Computed values

Within r²SCAN on r²SCAN+rVV10 geometries, an F atom (in F3Si; bonded to Si; one of 2 alike) of reacted SiF4 (split into F3Si (on Al, F and O) and F (on Al)) on F/a-Al2O3 at 7.2 F atoms nm⁻² (at a coverage of 0.90/nm²) (remark: one small patch, and a learned potential made the glass; the surface is metastable, as it has a lower form; other products may be lower) is found to have a ground-state QTAIM charge of F of -0.82 e, a Bader charge on F in the core-hole state, including the charge of the hole of 0.01 e, a core-hole-induced increase in the adsorbate's Bader electron count (overestimates CT) of 0.14 and a peak-to-peak variation of the initial-state fluorine 1s shift among like atoms of 0.06 eV.
Within DFT (LDA), 2L-SnSe2 (antiparallel, AbC AcB → AbC BaC sliding) (under -2% biaxial strain, stacking listed bottom to top, anions in uppercase) (remark: not checked against measurements) is found to have a second-order 2D elastic constant C11 of a single sheet of 78.7 N/m and a second-order 2D elastic constant C12 of a single sheet of 22.5 N/m.